Computed values

[PBEsol] cubic intermetallic TiWNiAl in No. 216: volume = 14.0 Å³ per atom